Computed values

Boltzmann equation in PET-MAD, on a structure that the potential relaxed and DFT didn't gives NaRhGeO4 (P21/m) (temperature: 300) a mean lattice thermal conductivity κL at 300 K (BTE, machine learning potential) of 11.11 W/m·K, a maximum directional lattice thermal conductivity κ_lat at T = 300 K (BTE with MLIP force constants) of 17.76 W/m·K, a phonon thermal conductivity κph in the direction where it is lowest, from the Boltzmann equation with an ML potential at 300 K of 2.61 W/m·K, a κL,max/κL,min at 300 K (MLIP, BTE) of 6.82, a mean lattice contribution to the thermal conductivity at 300 K with all elements monoisotopic (Boltzmann equation, machine-learnt potential) of 11.26 W/m·K and a MLIP-BTE average phonon linewidth normalized by frequency at 300 K of 1.65 %.
r2SCAN+rVV10 predicts that RbK2InAs2 (Pbcm) has a density of 3.54 g/cm3, an E_hull (compound itself excluded from the hull) of 0 meV atom⁻¹ and a cohesion energy of 2.51 eV atom⁻¹.
r2SCAN gives Os2Si (Fm-3m, #225) a density of 15.26 g/cm3, a cohesion energy of 6.75 eV atom⁻¹ and a total density of states (TDOS) at EF of 1.078 per eV per atom.
HSEsol predicts that GaI7S (Pc, #7) (remark: without LO-TO splitting) has a highest optical phonon frequency at Γ of 312 cm⁻¹.
r2SCAN gives CaGa2O4 (P2_1/c, #14) a bulk modulus B0 of 86 GPa.
r2SCAN+rVV10 gives B2O8SrTh2 (R-3m, #166) a magnetization M of 0.00 Bohr magnetons per atom.
r2SCAN predicts that the (107) surface of Li2Ti3Pd2AuIn3 (I-4m2) (remark: may be polar) has a surface energy σ of 1.69 J m⁻².
r2SCAN predicts that Sc3SeTe2 (R-3m, #166) has a volume per atom of 23.5 Å³/atom.
HSE06 predicts that HgS (Pnma) has a calculated electronic band gap of 1.05 eV. Experiment gives HgS (red, P3121) a band gap of 2.07 eV.
r2SCAN predicts that AuRbZn (P-3m1, #164) has an enthalpy of formation of -0.24 eV atom⁻¹.
r2SCAN, for the best-conducting or the mean polarisation gives LaO4Sr3 (I4/mmm, #139) a lowest plasmon energy (best-conducting or mean polarization) of 1.87 eV.
r2SCAN+rVV10 predicts that a (011)-oriented surface of BiKSr (Pnma, #62) has a surface energy σ of 0.50 J m⁻².
HSE06, on the structure from r2SCAN predicts that Gd2O7Ti2 pyrochlore has an optical dielectric constant ε∞ calculated with HSE06 of 4.99.
r2SCAN gives Rb3ReO5 (P212121) a volume per atom of 23.5 Å³/atom.
PBEsol+U, of the electrons alone, at long wavelengths gives Cr2P2O7 (C2/c) an optical anisotropy Δn of 0.082 and a refractive index n of 1.795.
r2SCAN predicts that AsF2ORb (P2_12_12_1, #19) has a rigidity modulus of 14 GPa and a modulus of elasticity of 34 GPa.